{"compound": "Th2In", "space_group": "I4/mcm", "system": "(101) surface", "method": "r2SCAN+rVV10", "surface energy [J/m2]": 1.36}
{"compound": "Pd13B2", "space_group": "P-1, No. 2", "system": "(012) slab", "method": "RPBE", "surface energy [J/m2]": 1.13}
{"compound": "Cu2HgGeTe3S", "space_group": "Cm, No. 8", "system": "(11-2) slab", "method": "r2SCAN+rVV10", "surface energy [J/m2]": 0.51}
{"compound": "ScTiO", "space_group": "P4/nmm", "method": "DFT-r2SCAN", "magnetic moment [μB/atom]": 0.00}
{"compound": "Ba4CaZnSi8B4O28", "space_group": "Cm, No. 8", "system": "(110) slab", "method": "DFT-r2SCAN", "surface energy [J/m2]": 1.17}
{"compound": "CoCN2", "space_group": "P63/mmc", "system": "transition: Néel", "method": "HSE06 fit to orders, Monte Carlo", "Néel temperature by the fit to orders in HSE06 [K]": 224}
{"compound": "cubic ScB12", "method": "DFT-PBEsol", "computed band gap [eV]": 0.00, "measured": "ScB12 (phase not stated): band gap = 0 eV (a metal, no gap)"}
{"compound": "ZrSn(BO3)2", "space_group": "R-3", "method": "r2SCAN+rVV10", "bulk modulus [GPa]": 118}